Within r²SCAN+SOC, a neutral vacant Al site (Va_Al) (site 2 of 3) in Al8NiY2 [P4/mmm] (33 atoms/cell) is found to have an electronic density of states near the Fermi level (within about 0.4 eV) of 0.308 states/eV per atom.
Within MS0, a neutral interstitial C atom (C_i) in MoNb2Si2 [P4/mbm] (30 atoms/cell) is found to have an electronic density of states near the Fermi level (within about 0.4 eV) of 0.621 states/eV per atom.